DFT results

At the DFT-HSE06 level, MnNb$_{5}$ in Cmmm, orthorhombic shows a lowest zone-center optical phonon frequency (negative if imaginary) of 122.8 cm-1. According to DFT-r2SCAN, AuPdSi$_{2}$Sr in I$\bar{4}$m2, tetragonal (-1.2% uniaxial strain along [110]) has a lowest zone-center optical phonon frequency (negative if imaginary) of 61.71 cm-1. According to DFT-PBEsol, scandium digermanide in Cmcm, orthorhombic (+3.6% uniaxial strain along [001], other dimensions held) has a lowest zone-center optical phonon frequency (negative if imaginary) of 79.89 cm-1. According to DFT (LDA), SrCaNBr in R-3m (on the lattice of SrCaNI) has a lowest zone-center optical phonon frequency (negative if imaginary) of 40.80 cm-1. According to DFT-PBEsol, Ga$_{3}$InO$_{6}$ in R$\bar{3}$, rhombohedral has a lowest zone-center optical phonon frequency (negative if imaginary) of 107.6 cm-1, an average lattice thermal conductivity at 300 K of 6.027 W m-1 K-1, a lattice thermal conductivity κ$_{⊥}$ (normal to c) at 300 K of 6.625 W m-1 K-1 and a lattice thermal conductivity (κ$_{xx}$ + κ$_{yy}$ + κ$_{zz}$)/3 at 300 K with one isotope per element of 6.037 W m-1 K-1. According to DFT-r2SCAN, CuNiSi$_{2}$Zr in I$\bar{4}$m2, tetragonal (-2.4% uniaxial strain along [100]) has a lowest zone-center optical phonon frequency (negative if imaginary) of 167.1 cm-1. At the DFT-r2SCAN level, F$_{6}$MoPb in R$\bar{3}$, rhombohedral (remark: doubtful: the cell isn't fully relaxed) shows a lowest zone-center optical phonon frequency (negative if imaginary) of -182.3 cm-1. According to DFT-HSE06, CaFH$_{3}$K$_{2}$ in Immm, orthorhombic has a lowest zone-center optical phonon frequency (negative if imaginary) of 62.46 cm-1. According to PET-OMat-S (machine-learned potential), Ga$_{3}$Sc$_{4}$Si$_{5}$ in Cm, monoclinic has a lowest zone-center optical phonon frequency (negative if imaginary) of 74.85 cm-1. According to DFT (LDA), 1T-zirconium(IV) telluride (+1% uniaxial strain along [11-20]) has a lowest zone-center optical phonon frequency (negative if imaginary) of 103.8 cm-1. At the CHGNet 0.3.0 (machine-learned potential) level, Cl$_{3}$FRb$_{2}$V in Immm, orthorhombic (+0.8% uniaxial strain along [001]) (remark: not the ground state) shows a lowest zone-center optical phonon frequency (negative if imaginary) of 20.84 cm-1. According to DFT-PBEsol, BaS$_{3}$Sr$_{2}$ in Immm, orthorhombic has a lowest zone-center optical phonon frequency (negative if imaginary) of 85.88 cm-1, an average electronic part of the relative permittivity of 4.912 and a static refractive index n(0) averaged over directions of 2.216. According to DFT-PBEsol, Al$_{2}$Ga$_{3}$N$_{4}$P in Cm, monoclinic (+1% biaxial strain in the (010) plane) has a lowest zone-center optical phonon frequency (negative if imaginary) of 102.7 cm-1. At the DFT-PBEsol level, Ga$_{3}$Hf$_{2}$Zr in Cmmm, orthorhombic (+0.75% biaxial strain in the (001) plane) shows a lowest zone-center optical phonon frequency (negative if imaginary) of 107.0 cm-1. According to optPBE-vdW, ScAu2Si2 in I4/mmm has a lowest zone-center optical phonon frequency (negative if imaginary) of 22.70 cm-1. At the DFT-r2SCAN level, BaLa2SnO6 in R3 shows a lowest zone-center optical phonon frequency (negative if imaginary) of 82.89 cm-1, an average electronic part of the relative permittivity of 4.023, a static refractive index n(0) averaged over directions of 2.006 and a linear birefringence (e-ray index minus o-ray index) of -0.070. At the MACE-MPA-0 (machine-learned potential) level, AuCd$_{4}$ in I4/mmm, tetragonal shows a lowest zone-center optical phonon frequency (negative if imaginary) of 43.73 cm-1. At the MEAM (force field) level, CsCl-type CoTi (+2.25% shear strain between [001] and [110]) shows a lowest zone-center optical phonon frequency (negative if imaginary) of 295.9 cm-1. At the DFT-PBEsol level, AlFe$_{2}$Zr$_{2}$ in Immm, orthorhombic (-1.5% uniaxial strain along [100]) shows a lowest zone-center optical phonon frequency (negative if imaginary) of 138.4 cm-1. According to DFT-PBEsol, SScSe$_{3}$TlZn in P1, triclinic has a lowest zone-center optical phonon frequency (negative if imaginary) of 51.90 cm-1. According to DFT-r2SCAN, Ca$_{2}$Hf$_{2}$O$_{7}$Sr in I4/mmm, tetragonal has a lowest zone-center optical phonon frequency (negative if imaginary) of -108.2 cm-1. At the DFT-PBEsol level, Co$_{4}$NiPdY$_{6}$ in I4/mmm, tetragonal (+2.4% uniaxial strain along [100]) shows a lowest zone-center optical phonon frequency (negative if imaginary) of 60.22 cm-1. At the MACE-MPA-0 (machine-learned potential) level, Cl$_{5}$Cs$_{2}$ISn$_{2}$ in Amm2, orthorhombic (-1% biaxial strain in the (001) plane) shows a lowest zone-center optical phonon frequency (negative if imaginary) of -58.32 cm-1. According to DFT-PBEsol, Br$_{4}$ClILa$_{2}$ in Amm2, orthorhombic (+1.2% shear strain between [010] and [100]) has a lowest zone-center optical phonon frequency (negative if imaginary) of 49.27 cm-1, an average electronic part of the relative permittivity of 4.419 and a static refractive index n(0) averaged over directions of 2.102. According to DFT-HSE06, BeS$_{4}$TeZn$_{4}$ in R3m, rhombohedral (-2.4% uniaxial strain along [11-20]) has a lowest zone-center optical phonon frequency (negative if imaginary) of 37.73 cm-1. According to DFT-HSE06, Au$_{2}$Pd$_{2}$Zn in I4/mmm, tetragonal has a lowest zone-center optical phonon frequency (negative if imaginary) of 69.67 cm-1. At the DFT-PBEsol level, AsIn$_{2}$Sb in Pmn2$_{1}$, orthorhombic shows a lowest zone-center optical phonon frequency (negative if imaginary) of 35.94 cm-1, an average lattice thermal conductivity at 300 K of 9.166 W m-1 K-1 and a lattice thermal conductivity (κ$_{xx}$ + κ$_{yy}$ + κ$_{zz}$)/3 at 300 K with one isotope per element of 9.187 W m-1 K-1. According to DFT-PBEsol, LaPt2Cd2 in I4/mmm has a lowest zone-center optical phonon frequency (negative if imaginary) of 64.17 cm-1, a ρ$_{ab}$ (phonon-limited, 300 K) of 21.99 micro-ohm cm, a c-axis electron-phonon resistivity at 300 K of 17.98 micro-ohm cm, an e-ph coupling constant of 0.412 and an electronic mean free path at T = 300 K of 7.663 nm. According to PET-OMat-S (machine-learned potential), NbAs2 in C2/m (+3% biaxial strain in the (100) plane) has a lowest zone-center optical phonon frequency (negative if imaginary) of 111.0 cm-1. According to DFT-r2SCAN, CrIrTa$_{2}$ in P4/mmm, tetragonal (-1.2% biaxial strain in the (001) plane) has a lowest zone-center optical phonon frequency (negative if imaginary) of 111.3 cm-1. At the PET-MAD-S 1.6 (machine-learned potential) level, In5GaP6 in C222 shows a lowest zone-center optical phonon frequency (negative if imaginary) of 67.09 cm-1, an average lattice thermal conductivity at 300 K of 37.71 W m-1 K-1 and a lattice thermal conductivity (κ$_{xx}$ + κ$_{yy}$ + κ$_{zz}$)/3 at 300 K with one isotope per element of 38.18 W m-1 K-1. According to HSE12s, B$_{2}$CoIrSr in I$\bar{4}$m2, tetragonal has a lowest zone-center optical phonon frequency (negative if imaginary) of 99.27 cm-1.